full-Heusler Co2MnAl by r2SCAN => bulk modulus K 198 GPa
Mg2CdAs2 (I41/acd) by r2SCAN => bulk modulus K 53 GPa